Computed values

1. cubic Mn-Fe compound MnFe2 in Fd-3m: DFT-r2SCAN maximum on-site magnetic moment 4.11 μB, magnetic polarization J 1.42 T, magnitude of the spin polarization at the Fermi level 62 %, FM stabilisation energy against the most favourable competing order -59 meV per magnetic atom
2. rhombohedral hafnium chromium boride Hf8CrB18 in R-3m: DFT-r2SCAN maximum on-site magnetic moment 2.56 μB, magnetic polarization J 0.11 T, magnitude of the spin polarization at the Fermi level 66 %, FM stabilisation energy against the most favourable competing order 46 meV per magnetic atom